Computed values

- Y4Rh2Zn5 (space group P2/m): r²SCAN bulk modulus 71 GPa
- Al2Pd4MgY (space group R-3m, No. 166): r²SCAN bulk modulus 110 GPa
- ZnRu2Y4 (space group R-3m, No. 166): r²SCAN bulk modulus 83 GPa
- NiLaSb (space group P6_3mc, No. 186): r²SCAN bulk modulus 87 GPa